First-principles data

amorphous InGaZnO4 (a-InGaZnO4), Ga atom (bonded to 4 O; 3.93 Å from the defect) at an O vacancy (charge +2; the missing O was bonded to 2 In and 1 Ga; nearest metals In at 2.3 Å, In at 2.5 Å, Ga at 3.0 Å, In at 3.2 Å and Ga at 3.4 Å)
functional: r²SCAN
remark: such values missed their lab check; a learned potential made the glass
⁷¹Ga quadrupolar coupling constant C_Q: 16.4 MHz
η (EFG): 0.77